Calculated properties

* bare Pt(111), one impact of a neutral 6.8 eV Xe atom, incident at 45° from the normal, on a line that passes 1.37 Å from Pt at the top and 0.74 Å from Pt at the top, slab at 0 K: r2SCAN molecular dynamics (remark: one trajectory, not a mean) greatest depth of the Xe (below the host's highest atom, negative above it) -1.99 Å, closest approach of the projectile to any Pt atom 2.16 Å, greatest recoil energy of any of the slab's Pt atoms 1.55 eV